First-principles data

Within HSE06+D3(BJ), a substitutional Br impurity at the Se site (site 2 of 6) in HfZr3Se6Te2 (P3m1, trigonal) (substituted fraction x = 1/18) (remark: doubtful: it includes the strain energy of another functional's geometry) is found to have an energy of substitution of 0.15 eV.

Within PBEsol, Sc5Pt4Zn (P4/mmm, tetragonal) is found to have an average volume per atom of 17.4 A^3/atom.

Within PBEsol, a substitutional As impurity at the N site in Hf2ZrAgN (P2/m, monoclinic) (substituted fraction x = 1/6) is found to have an energy of substitution of 5.59 eV.

PtPd4AgAu3 (Imm2, orthorhombic) was studied in PET-OMAD-S (machine-learned potential), where its transverse sound velocity v_t of the polycrystalline aggregate equals 1.734 km/s and its elastic-constant Debye temperature T_D equals 233.5 K.

The (11-20) surface of FePtPdNi (R3m) (6.7 Å film) was studied in PBEsol, where its average nearest-neighbour interatomic distance equals 2.507 angstrom, its z_max − z_min of the slab's atomic positions equals 5.334 angstrom and its minimum interatomic distance equals 2.376 angstrom.

Within AM05, a MoPt5Cu4(101) slab (P4/mmm, tetragonal) (thickness t = 5.4 Å) is found to have a density of electronic states g(E) within roughly 0.2 eV on either side of the Fermi level of 0.842 states/eV per atom.

V3InO6 (R3) was studied in HSE06 (remark: doubtful: it includes the strain energy of another functional's geometry), where its ΔH_f equals -2.50 eV per atom.

a Ni3Al2(100) slab (Fdd2, orthorhombic) (thickness t = 8.4 Å) was studied in SOGGA (remark: doubtful: it includes the strain energy of another functional's geometry), where its surface formation energy equals 2.29 J m⁻².

Co3Al4 (R-3m, rhombohedral) was studied in PET-OMat-S (machine-learned potential), where its average volume per atom equals 13.0 A^3/atom.

A substitutional Rh impurity at the Ni site (site 1 of 2) in SrNi4O8 (R-3m, rhombohedral) (substituted fraction x = 1/8) was studied in BEEF-vdW, where its density of electronic states g(E) within roughly 0.4 eV on either side of the Fermi level equals 0.577 states/eV per atom, its degree of spin polarisation around E_F equals 44.85 %, its M_tot per cell equals 2.941 μ_B and its largest atomic spin magnetic moment equals 1.143 μ_B.

Within PBEsol, Y4SiSeS2 (P2/m, monoclinic) is found to have a density of electronic states g(E) within roughly 0.4 eV on either side of the Fermi level of 0.331 states/eV per atom, a Voigt–Reuss–Hill shear modulus of 54.30 GPa, a VRH-averaged elastic modulus E of 134.8 GPa and a Poisson's ratio (Hill) of 0.241.

a TlGeSbBr6(11-20) slab (P312, trigonal) (thickness t = 14.3 Å) was studied in HSE06, where its surface formation energy equals 0.05 J m⁻².

Sr7CaNi2S12 (R32) was studied in HSE06, where its harmonic mean of the directional hole effective masses equals 0.660 m0 and its ΔE_mix vs. R-3c Ca4NiS6 and R-3c Sr4NiS6 equals -10.03 meV/atom.

Within HSE06+D3, a two-dimensional crystal of CuP2BiSe6 (R-3, rhombohedral) (N = 2 layers) is found to have an average nearest-neighbour interatomic distance of 2.278 angstrom, a thickness excluding van der Waals radii of 10.51 angstrom and an average layer-to-layer distance of 7.119 angstrom.

MnHfSb2 (P-3m1, trigonal) was studied in PBEsol, where its length of lattice vector a equals 3.962 angstrom, its c-axis lattice parameter equals 6.292 angstrom, its mass density equals 9.259 g/cm3, its average nearest-neighbour interatomic distance equals 2.728 angstrom and its minimum interatomic distance equals 2.675 angstrom.

SrGa2S4 (I422) was studied in HSE06, where its harmonic mean of the directional hole effective masses equals 0.828 m0, its Voigt–Reuss–Hill shear modulus equals 22.22 GPa, its VRH-averaged elastic modulus E equals 54.91 GPa, its elastic stiffness coefficient c11 equals 52.32 GPa, its elastic stiffness coefficient c12 equals 20.49 GPa and its elastic stiffness coefficient c13 equals 15.70 GPa.